* HfO2 (amorphous) on WS2 (monolayer), O atom (bonded to 4 Hf at 2.09 to 2.69 Å; 2.7 Å from the defect's centre; 3.4 Å into the amorphous HfO2 from the interface) at an O dangling bond (backed by one Hf) (charge -1; 2.0 Å into the amorphous HfO2 from the interface) in a stack: HSE06 ΔSCF on HSE06+D3(BJ) geometries (remark: atoms' shifts narrowly missed their lab check; one small model of the interface) O 1s chemical shift from the average binding energy in the bulk-like region of the amorphous HfO2 in the absence of the defect -0.57 eV
* sapphire (Al2O3), C-for-O substitution paired with a Si-for-Al substitution, charge +1, spin 1, about C1 symmetry, nucleus: Al with 5 O at 1.84 to 1.98 Å and 1 C at 2.00 Å, 2.0 Å from the atom with the most spin: DD-PBE0 on HSE06 geometries (remark: the isotropic part lacks core polarization) isotropic hyperfine parameter a for ²⁷Al 21.8 MHz, ²⁷Al anisotropic hyperfine constant b (A∥ = a + 2b) 5.19 MHz
* polar orthorhombic (Pca21) Hf0.5Zr0.5O2 with Sr on 6.25% of the cation sites and compensating vacancies on 3.12% of the O sites, (001) film at -2% biaxial strain, one quasi-random Hf15Zr15Sr2O62 cell, uniform polarization reversal with the polar and spacer layers swapping roles: r2SCAN+rVV10 (remark: this method missed its lab check; real films switch at far lower fields) Ec,int from the path's maximum slope, forward direction 7.8 MV/cm, intrinsic switching field from the maximum slope of the energy path, backward 1.9 MV/cm
* 4H-SiC, As-for-Si substitution paired with a vanadium-for-Si substitution, 4H polytype, charge 0, spin 1, on the hexagonal site of Si and the quasi-cubic site of Si, about Cs symmetry, nucleus: Si with 4 C at 1.85 to 1.90 Å, 3.02 Å from the atom with the most spin, mean of 2 alike: HSE06 (remark: the isotropic part lacks core polarization) ²⁹Si principal hyperfine coupling constant (smallest in magnitude) -16.4 MHz, middle principal silicon-29 HFC value by magnitude -16.9 MHz, ²⁹Si principal hyperfine coupling constant of largest magnitude -19.6 MHz
* bare copper (111) substrate, band of the C-O stretch of CO bonded to Mo (the higher in wavenumber of 2 such; one mode per cell) at the reacting site after the step Mo(CO)6 → Mo(CO)5* + CO*, 0.9 nm² cell: r2SCAN+rVV10 (remark: the product may have lower forms) average length of the bonds undergoing the stretching vibration 1.146 Å, k∥ (Cartesian, interatomic, along the bond) 103.4 eV/Å²
* amorphous Ga-Zn oxide (Ga:Zn = 1:2), Zn atom (neighbours O at 1.90, 1.99 and 2.00 Å; H at 1.68 Å; nearest metal Zn at 2.56 Å; 1.68 Å from the defect) at interstitial H (charge -1; as H on metal; nearest metals Zn at 1.7 Å, Zn at 1.7 Å, Zn at 2.6 Å, Ga at 2.7 Å and Zn at 2.7 Å): LAK on r2SCAN geometries (remark: such values missed their lab check; a learned potential made the glass; usually not the lowest form at this charge; the sign means little, as η is near 1) zinc-67 quadrupolar coupling C_Q 19.0 MHz, quadrupolar asymmetry parameter ηQ 0.84
* Al (Fm-3m, no. 225), Pd on Al's site at the 1/2⟨110⟩ 60° dislocation, Burgers vector 1/2⟨110⟩, line along ⟨110⟩, glide plane (111), one defect per 8.5 Å of line: PBEsol distance between Pd and its closest neighboring atom in the bulk 2.80 Å, Löwdin charge of Pd in the bulk 0.50 e
* monoclinic HfO2, Si-for-Hf substitution paired with a Si-for-Hf substitution, charge +1, spin 1/2, about C1 symmetry: r2SCAN on HSE06 geometries summed spin population Σρ(Hf) -0.02 electrons, summed spin population Σρ(O) 1.02 electrons, summed spin population Σρ(Si) -0.01 electrons
* Cl-covered Ge(110), reaction SiH4(g) + Cl* → SiH3* + HCl(g) (exchange with a surface group; the two bonds swap partners) at a surface Ge atom, 1.36 nm² cell: r2SCAN+rVV10 (remark: includes the strain of a crowded layer) ΔZPE‡ (transition state minus adsorbed state) -0.05 eV, change in the transition-state energy on including ZPE, versus separated reactants -0.03 eV, zero-point correction to E_ads before reaction 0.02 eV, ZPE(separated products) − ZPE(separated reactants) 0.00 eV
* dimerized Si(100) (2×1) with a monolayer of Cl, one on each dimer atom, F atom (in F5Ta; bonded to Ta, and to Si of the surface) of reacted TaF5 (turned into ClF5Ta (with Cl from the slab, on Si)), coverage 0.85 per nm²: HSE06 ΔSCF on r2SCAN+rVV10 geometries (remark: not checked against measurements; other products may be lower) F 1s BE shift from the 5-atom average of F bonded to Ta in gas-phase TaF5 -0.96 eV
* CH3C(O)CHCCH2 on the Al/Ru-terminated (110) surface of RuAl: rev-vdW-DF2 (remark: this method missed its lab check on binding energies) free energy of adsorption with harmonic vibrational contributions at 200 °C and 10 Pa -1.78 eV, free energy of adsorption with harmonic vibrational contributions at 300 °C and 10 Pa -1.46 eV, free energy of adsorption with harmonic vibrational contributions at 400 °C and 10 Pa -1.15 eV
* NH2/H-terminated AlN(10-10) (one NH2 on each surface Al, one H on each surface N), band of the scissor of NH2 bonded to Hf (mixed with the scissor of NH2 bonded to Al; 3 modes per cell) at the reacting site before the step N-H* + N-Hf(NH2)3* → (N)2Hf(NH2)2* + NH3 (earlier: HfCl4 binds at N-H and loses Cl as HCl, then NH3 replaces the grafted group's Cl with NH2, releasing HCl (three times)), 0.9 nm² cell: r2SCAN+rVV10 position of the band's lowest-lying mode in the harmonic approximation 1535 1/cm, highest harmonic frequency in the band 1562 1/cm
* amorphous mixed oxide of indium, gallium and zinc in the atomic proportions 1:4:1, O atom (bonded to 3 Ga; 2.57 Å from the defect) at interstitial H (charge -1; as H on metal; nearest metals Ga at 1.6 Å, Ga at 1.8 Å, Zn at 2.8 Å, Ga at 3.1 Å and In at 3.2 Å): LAK on r2SCAN geometries (remark: such values missed their lab check; a learned potential made the glass; usually not the lowest form at this charge) C_Q (e²qQ/h) of ¹⁷O 5.75 MHz
* gaseous MgPhCl, name: chloro(phenyl)magnesium: ωB97X-D3(BJ) Hirshfeld partial charge on magnesium 0.68 e, Hirshfeld charge on the phenyl ligand -0.30 e, Hirshfeld partial charge on chlorine -0.38 e
* As dangling bond backed by one each of As, Ga and In, with an S atom added, near the interface of Al2O3 on As-terminated In0.5Ga0.5As(001), 0.9 Å into the In0.5Ga0.5As from interface 1, the upper As-terminated (001) face of In0.5Ga0.5As against Al2O3: HISS (remark: one site in one model; the carrier is trapped on other atoms nearby; the site was built around H, so may be tight; a lower structure may be missing; the passivant also bonds to other atoms; includes a wider rearrangement of the stack; not checked against measurements) E_bind of S (isolated-atom reference, positive = stable against loss of the atom), same charge 0 with and without the atom 3.30 eV
* InP, C-for-P substitution paired with a S-for-P substitution, charge 0: r2SCAN (remark: such values missed their lab check, which had only other elements; one k-point can split like atoms by about 0.3 eV) In 3d XPS binding energy shift from the pristine host (initial-state approximation, one atom 1.4 Å away from the defect center) 0.14 eV, initial-state contribution to the In 3d XPS binding-energy shift from the pristine crystal, averaged over 2 atoms 3.0 Å from the defect centre -0.24 eV, initial-state contribution to the In 3d XPS binding-energy shift from the pristine crystal, averaged over 2 atoms 3.4 Å from the defect centre 0.39 eV, initial-state contribution to the P 2p XPS binding-energy shift from the pristine crystal, averaged over 4 atoms 3.5 Å from the defect centre 0.00 eV, In 3d XPS binding energy shift from the pristine host (initial-state approximation, one atom 4.1 Å away from the defect center) -0.24 eV, In 3d XPS binding energy shift from the pristine host (initial-state approximation, one atom 4.5 Å away from the defect center) 0.47 eV
* amorphous mixed oxide of indium, gallium and zinc in the atomic proportions 5:1:3, In atom (bonded to 6 O at 2.16 to 2.30 Å), defect-free, quenched sample 6: LAK on r2SCAN geometries (remark: such values missed their lab check, which had only other elements; a learned potential made the glass) indium-115 quadrupolar coupling C_Q -145 MHz
* (001)-oriented o-ZrO2 (Pca2_1) between two shorted LaNiO3(001) electrodes terminated by LaO planes, 8 cation planes thick, cubic perovskite LaNiO3 strained to fit the film, abrupt single-domain model, polarization counted from cubic fluorite: RPBE on r2SCAN+rVV10 geometries (remark: the same calculation in r2SCAN+rVV10 missed its lab check; the electrode is strained by up to 5.7%; an electrode reconstructed; includes any change in the interface's bonding) switching-induced shift of the electron injection barrier (P away from minus toward the electrode) 0.34 eV
* CoSi2 (Fm-3m, no. 225), randomly placed Ag atoms on Co sites, 12.1 per 100 lattice sites, or 36% of the Co sites: PBEsol atomic RMSD from ideal lattice sites 0.23 Å, largest principal strain against the equal-volume perfect lattice in any cell, good to 2 points 2.1 %
* adsorbate-free Ru(0001), one impact of a neutral 75 eV Ar atom, incident along the normal, on a line that passes 0.77 Å from Ru at the top and 1.30 Å from Ru 2.0 Å below the top, slab at 0 K, at the moment of the greatest force on the projectile: r2SCAN molecular dynamics (remark: one trajectory, not a mean) force F exerted on the projectile 137.5 eV/Å, projectile distance to the closest ruthenium atom 1.31 Å, height of the topmost host atom minus that of the projectile -0.93 Å, projectile's kinetic energy 32.60 eV
* WC (P-6m2, no. 187), dissolved Os, rich limits set by the pure elements or spontaneous vacancies, ignoring other compounds: PBEsol on r2SCAN geometries (remark: the same calculation in r2SCAN missed its lab check) equilibrium Ea for W-vacancy-assisted diffusion from the ground-state site, W-rich 10.73 eV, equilibrium activation energy Q for diffusion via W vacancies in the C-rich limit, measured from its lowest-energy site 10.24 eV
* indium zinc oxide (amorphous, 1 In per 2 Zn), O atom (neighbours Zn at 2.02 Å (which has 4 O), Zn at 2.06 Å (4 O), Zn at 2.09 Å (4 O), In at 2.12 Å (5 O); 2.34 Å from the defect) at an O vacancy (charge +2; the missing O was bonded to 3 In and 2 Zn; nearest metals Zn at 2.2 Å, In at 2.4 Å, In at 2.4 Å, Zn at 2.4 Å and In at 2.6 Å), 1 eV broadening, energy scale calibrated to ZnO's measured peak: LAK with a full core hole on r2SCAN geometries (remark: such values missed their lab check; a learned potential made the glass) O K-edge onset energy (σ = 0.25 Mb) 531.63 eV, O K-edge XAS intensity-weighted average energy (IWAE, 528–548 eV) 538.48 eV, X-ray absorption peak energy Ep (O K edge, 1st of 2 peaks) 533.7 eV, position of the 2nd of 2 oxygen K-edge absorption peaks 544.7 eV
* a bilayer of BiTeBr (Br-Bi-Te from the bottom) on BiTeBr (Te-Bi-Br from the bottom) in AbC CaB stacking, sites lettered from the bottom, anions in capitals: r2SCAN+rVV10 (remark: not checked against measurements) relative stacking energy (AbC AbC taken as zero) 75.49 meV per unit cell, distance from the top atomic plane of the lower layer to the bottom atomic plane of the upper layer 3.772 Å
* amorphous InGaZnO4 surface with OH at an areal density of 6.9 nm⁻², C atom (bonded to 3 H and C) of intact adsorbed Pt(MeCp)Me3, coverage 0.86 per nm²: PBEsol ΔSCF on r2SCAN+rVV10 geometries (remark: not checked against measurements; one small patch, and a learned potential made the glass; the surface is metastable, as it has a lower form; partly dissociated, with a bond stretched by over 18%; a bond of the surface opens) core-level C 1s binding-energy shift (relative to C bonded to 3 H and C in gaseous Pt(MeCp)Me3) -1.16 eV